First-principles data

Q: What does rMGGAC give for tetragonal Cs₂MoOF₅ [I4mm]?
A: The net moment is 0.11 μB/atom.